Calculated properties

At the r2SCAN+rVV10 level, CsReSiN4 (0001) [#164] shows an ionization energy of 4.11 eV.
According to r²SCAN, NaLi6Pb8Cl24 (011) [#2] has an ionization energy of 7.17 eV.
At the r²SCAN level, Hf(CN2)2 (11-1) [#15] shows an ionization energy of 6.71 eV.
At the r2SCAN+rVV10 level, the (010) surface of Pb2AcBr2F5 [C2/m] shows an ionization energy of 7.44 eV.
At the r2SCAN+rVV10 level, AlSbO4 (110) [#33] shows an ionization energy of 7.55 eV.
According to r2SCAN+rVV10, the (001) surface of InSbSe3 [Pnma] has an ionization energy of 5.76 eV.
At the r2SCAN+rVV10 level, LiBiO2(OH)2 (100) [#15] shows an ionization energy of 6.68 eV.
At the r2SCAN+rVV10 level, RaB2O4 (01-15) [#148] shows an ionization energy of 5.23 eV.
According to r2SCAN+rVV10, the (20-1) surface of In2Se5 [C2/m] has an ionization energy of 5.63 eV.
At the r²SCAN level, AlPa2TaN6 (010) [#14] shows an ionization energy of 5.07 eV.
According to r2SCAN+rVV10, half-Heusler ZrIrSb (110) has an ionization energy of 4.20 eV.
At the r²SCAN level, ordered In0.2Al0.8N (010) [#36] shows an ionization energy of 5.49 eV.